DFT results

According to r²SCAN+SOC, ordered AlP0.8As0.2 in R-3m has a density of states within about 0.2 eV of the Fermi level of 0.258 states/eV per atom.

At the r²SCAN level, Fe3CoPdNi in P4mm (remark: doubtful: it includes the strain energy of another functional's geometry) shows a formation energy of -0.04 eV per atom.

According to HSE06, Sc5Co4Ge in P4/mmm (on the lattice of Sc5Co4Sn) (remark: doubtful: it relaxed to a cell whose proportions differ from the given one's by over 8%) has a density of states within about 0.2 eV of the Fermi level of 0.292 states/eV per atom.

According to PBEsol, PdCuSn6 in R-3 (on the lattice of PdAuSn6) has a calculated band gap of 0.00 eV.

At the PET-OMAD-S (machine-learned potential) level, Ca3Ti2O7 in Cmc21 (at 10 GPa) shows a volume of 11.1 Å³ per atom.

According to PET-MAD-S 1.6+D3(BJ) (machine-learned potential), Sn3Pt2S7Se3 in P3m1 has a volume of 21.8 Å³ per atom.

At the PBEsol level, Al4B2As5Sb in P3m1 shows a bulk modulus of 77 GPa.

At the LAK level, SnZnSSe in P3m1 (+3% biaxial strain in the (0001) plane) shows a hole mass (harmonic mean over directions) of 0.436 m_e.